Formula & Symmetry & Case & Method & Remark & Result \\
\hline
cubic KNiCl$_3$ (potassium nickel trichloride) & Pm-3m, no. 221 & - & r2SCAN & not the ground state; doubtful & N(E) within ~0.2 eV of E$_F$ 0.326 states/eV per atom; isotropic shear modulus μ (Hill approximation) 27.90 GPa; isotropic Young's modulus in the Voigt–Reuss–Hill (VRH) scheme 70.72 GPa; stiffness matrix element C11 87.21 GPa; stiffness matrix element C12 32.45 GPa; stiffness matrix element C44 28.25 GPa \\
hexagonal GaHf$_4$C$_2$Te & P-6m2, no. 187 & - & LDA & - & N(E) within ~0.2 eV of E$_F$ 0.217 states/eV per atom \\
PtCo2PdNi4 & Pmmm & -1% uniaxial strain along [100] & r2SCAN & doubtful: the cells may be in different spin or electronic states, so their differences needn't come from the stated change & N(E) within ~0.2 eV of E$_F$ 0.987 states/eV per atom; near-E$_F$ spin polarization -73.39 %; largest atomic spin magnetic moment 2.080 μB \\
rhombohedral In$_4$Ge$_3$ & R-3m, no. 166 & - & r2SCAN & - & N(E) within ~0.2 eV of E$_F$ 0.442 states/eV per atom \\
tetragonal NiV & P4/nmm, no. 129 & - & r2SCAN-L & - & N(E) within ~0.2 eV of E$_F$ 0.862 states/eV per atom; average Fermi velocity 2.650 10⁵ m/s \\
ScGa2 & Cmcm & - & r2SCAN & - & N(E) within ~0.2 eV of E$_F$ 0.532 states/eV per atom \\
NiAs-type scandium monotelluride & P6$_3$/mmc, no. 194 & - & r2SCAN & - & N(E) within ~0.2 eV of E$_F$ 0.777 states/eV per atom \\
Ti2IrRhCo2Al2 & P-4m2 & - & r2SCAN & - & N(E) within ~0.2 eV of E$_F$ 0.297 states/eV per atom; near-E$_F$ spin polarization 99.91 %; largest atomic spin magnetic moment 1.276 μB \\
trigonal LaIn$_3$As$_2$ & P-3m1, no. 164 & on the lattice of Li3LaAs2 & WC & - & N(E) within ~0.2 eV of E$_F$ 0.565 states/eV per atom \\
tetragonal NiCrHf$_2$ & P4/mmm, no. 123 & on the lattice of Hf2CrPt & r2SCAN+rVV10 & - & N(E) within ~0.2 eV of E$_F$ 1.018 states/eV per atom; average Fermi velocity 2.983 10⁵ m/s; near-E$_F$ spin polarization -28.67 %; largest atomic spin magnetic moment 2.190 μB \\
monoclinic FeRuSr$_2$Se$_6$ & C2/m, no. 12 & - & PBEsol & not the ground state & N(E) within ~0.2 eV of E$_F$ 0.860 states/eV per atom; near-E$_F$ spin polarization -17.68 %; largest atomic spin magnetic moment 2.983 μB \\
tetragonal Cu$_8$Ge & I4/mmm, no. 139 & - & PBEsol & - & N(E) within ~0.2 eV of E$_F$ 0.290 states/eV per atom \\